{"compound": "Al₂Zn", "space_group": "#71", "system": "gallium-for-aluminum substitution, 1 in 18", "method": "PBEsol", "lattice parameter a [angstrom]": 2.817, "cell parameter along the b axis [angstrom]": 3.955, "c [angstrom]": 8.463, "average distance from the impurity site to the 12 nearest atoms [angstrom]": 2.822, "ΔV/V (per-atom volumes) [%]": 0.040}
{"compound": "Ge₂N₄Si", "space_group": "#122", "system": "vanadium-for-silicon substitution, 1 in 4", "method": "r²SCAN", "lattice parameter a [angstrom]": 6.754, "c [angstrom]": 6.704, "average distance from the impurity site to the 4 nearest atoms [angstrom]": 1.864, "ΔV/V (per-atom volumes) [%]": 2.234}